Computed values

Crystal, System, Method, Remark, Relaxation volume (charge 0) [Å³]
m-HfO2, "Ni interstitial defect, lowest-energy structure on the migration pathway", HSE06, not checked against measurements, 4.7